When Tc at the Sn position in cassiterite (tin dioxide) (charge +2, spin 1/2, about D2h symmetry, nucleus: O with 3 Sn at 2.05 to 2.07 Å, 3.62 Å from the atom with the most spin, mean of 4 alike) is calculated with r2SCAN on HSE06 geometries, the electric quadrupole interaction constant eQV_zz/h of O-17 is 6.46 MHz and the net unpaired spin inside the atomic Voronoi polyhedron is 0.001 electrons.

We ran hybrid DFT (HSE06) on In at the Hf position next to H in an interstitial position in monoclinic hafnium oxide (P2_1/c) (charge -1, spin 1/2, about C1 symmetry, nucleus: O with 4 Hf at 2.12 to 2.28 Å, 2.14 Å from the atom with the most spin) (remark: this charge is never the stable one; the sign means little, as η is near 1) and found that its electric quadrupole interaction constant eQV_zz/h of O-17 is -0.36 MHz and its asymmetry parameter η is 0.90.

When Cd on Ga's site in β-Ga2O3 (C2/m) (charge 0, spin 1/2, on the Ga site with 6 O at a mean 2.00 Å, about C1 symmetry, nucleus: O with 3 Ga at 1.85 to 2.05 Å and 1 Cd at 2.21 Å, 3.07 Å from the atom with the most spin) is calculated with r2SCAN on HSE06 geometries, the electric quadrupole interaction constant eQV_zz/h of O-17 is -2.66 MHz and the net unpaired spin inside the atomic Voronoi polyhedron is 0.049 electrons.

We ran r2SCAN on HSE06 geometries on Y at the Zr position next to an O-site vacancy in zirconium silicate (I4_1/amd) (charge 0, spin 1/2, about Cs symmetry, nucleus: O with 1 Si at 1.63 Å and 2 Zr at 2.13 to 2.32 Å, 3.31 Å from the atom with the most spin, mean of 2 alike) (remark: this charge is never the stable one; the sign means little, as η is near 1) and found that its electric quadrupole interaction constant eQV_zz/h of O-17 is -2.74 MHz.

When Ca at the Al position next to Si at the Al position in α-alumina (R-3c) (charge -1, spin 1/2, about C1 symmetry, nucleus: O with 3 Al at 1.79 to 1.93 Å, 2.29 Å from the atom with the most spin) is calculated with r2SCAN on HSE06 geometries (remark: this charge is never the stable one), the electric quadrupole interaction constant eQV_zz/h of O-17 is 2.33 MHz and the net unpaired spin inside the atomic Voronoi polyhedron is 0.107 electrons.

When F at the O position next to Ti at the Hf position in hafnium silicate (I4_1/amd) (charge 0, spin 1/2, about Cs symmetry, nucleus: O with 1 Si at 1.63 Å, 1 Ti at 2.20 Å and 1 Hf at 2.21 Å, 2.2 Å from the atom with the most spin) is calculated with r2SCAN on HSE06 geometries, the electric quadrupole interaction constant eQV_zz/h of O-17 is 3.02 MHz and the net unpaired spin inside the atomic Voronoi polyhedron is 0.011 electrons.

We ran r2SCAN on HSE06 geometries on Hf on Zr's site next to Ti on Zr's site in monoclinic ZrO2 (P21/c) (charge -2, spin 1, about C1 symmetry, nucleus: O with 3 Zr at 2.11 to 2.20 Å and 1 Ti at 2.26 Å, 2.26 Å from the atom with the most spin) and found that its electric quadrupole interaction constant eQV_zz/h of O-17 is -0.50 MHz and its net unpaired spin inside the atomic Voronoi polyhedron is 0.037 electrons.

We ran r2SCAN on HSE06 geometries on N at the O position next to an Y-site vacancy in cubic yttrium oxide (charge 0, spin 1, on the Y site with 6 O at a mean 2.28 Å, about C1 symmetry, nucleus: O with 3 Y at 2.13 to 2.24 Å, 3.56 Å from the atom with the most spin) and found that its electric quadrupole interaction constant eQV_zz/h of O-17 is -0.79 MHz and its net unpaired spin inside the atomic Voronoi polyhedron is 0.008 electrons.

We ran r2SCAN on HSE06 geometries on Be at the Si position in alpha-quartz silica (charge -1, spin 1/2, about C1 symmetry, nucleus: O with 2 Si at 1.61 to 1.62 Å, 2.66 Å from the atom with the most spin) and found that its electric quadrupole interaction constant eQV_zz/h of O-17 is -5.29 MHz and its net unpaired spin inside the atomic Voronoi polyhedron is 0.013 electrons.

When Hf at the La position next to a La-site vacancy in hexagonal lanthanum oxide (P-3m1) (charge -3, spin 1/2, about C1 symmetry, nucleus: O with 4 La at 2.32 to 2.45 Å, 4.65 Å from the atom with the most spin) is calculated with r2SCAN on HSE06 geometries (remark: not fully relaxed; probably depends on the cell's size), the electric quadrupole interaction constant eQV_zz/h of O-17 is 0.95 MHz and the net unpaired spin inside the atomic Voronoi polyhedron is 0.072 electrons.

We ran r2SCAN on HSE06 geometries on Re at the Ti position in tetragonal strontium titanate (charge +1, spin 1, about C1 symmetry, nucleus: O with 1 Re at 1.93 Å, 1 Ti at 2.04 Å and 2 Sr at 2.69 to 2.70 Å, 1.93 Å from the atom with the most spin) (remark: some of the distortion may be the host's own) and found that its electric quadrupole interaction constant eQV_zz/h of O-17 is -2.19 MHz and its net unpaired spin inside the atomic Voronoi polyhedron is 0.066 electrons.

We ran r2SCAN on HSE06 geometries on La at the Hf position next to Mg at the Hf position in ordered Hf0.5Zr0.5O2 (Pc) (polar orthorhombic phase, Hf and Zr in alternate (001) planes, charge 0, spin 1/2, about C1 symmetry, nucleus: O with 2 Zr at 2.03 to 2.04 Å and 1 La at 2.36 Å, 2.61 Å from the atom with the most spin) (remark: a lower, rearranged state exists) and found that its electric quadrupole interaction constant eQV_zz/h of O-17 is 0.93 MHz and its net unpaired spin inside the atomic Voronoi polyhedron is 0.038 electrons.

When a vacancy of O next to a vacancy of O in InGaZnO4 (P2/m) (Ga and Zn ordered in rows, charge +1, spin 1/2, on the O site with 3 In and 1 Zn at a mean 2.12 Å and the O site with 3 In and 1 Zn at a mean 2.12 Å, about C2h symmetry, nucleus: O with 1 Ga at 1.94 Å and 3 In at 2.19 to 2.24 Å, 2.19 Å from the atom with the most spin, mean of 4 alike) is calculated with r2SCAN on HSE06 geometries (remark: this charge is never the stable one), the electric quadrupole interaction constant eQV_zz/h of O-17 is -1.48 MHz and the net unpaired spin inside the atomic Voronoi polyhedron is 0.020 electrons.

We ran r2SCAN on HSE06 geometries on Hg on Ti's site in rutile TiO2 (P42/mnm) (charge -1, spin 1/2, about Ci symmetry, nucleus: O with 2 Ti at 1.89 to 1.90 Å and 1 Hg at 2.11 Å, 2.11 Å from the atom with the most spin, mean of 2 alike) (remark: this charge is never the stable one) and found that its electric quadrupole interaction constant eQV_zz/h of O-17 is -4.42 MHz and its net unpaired spin inside the atomic Voronoi polyhedron is 0.074 electrons.

We ran r2SCAN on HSE06 geometries on Ga at the Mg position next to H in an interstitial position in rock-salt magnesium oxide (charge -1, spin 1/2, about C3v symmetry, nucleus: O with 5 Mg at 1.94 to 2.24 Å and 1 H at 2.08 Å, 2.29 Å from the atom with the most spin, mean of 3 alike) (remark: this charge is never the stable one) and found that its electric quadrupole interaction constant eQV_zz/h of O-17 is 2.05 MHz and its net unpaired spin inside the atomic Voronoi polyhedron is 0.029 electrons.